Computed values

formula	space group	method	result
KZnP	P6₃/mmc	HSE06 with spin-orbit coupling	theoretical band gap 1.75 eV
MgCo2O3	C2/m	r²SCAN+U	density 5.47 g/cm³; energy above competing phases 81 meV/atom
Ti₂NbCdC₂	P6₃/mmc	r²SCAN	volume 13.7 Å³/atom
FrAcPo2	Fm-3m	r²SCAN+rVV10	volume 40.5 Å³/atom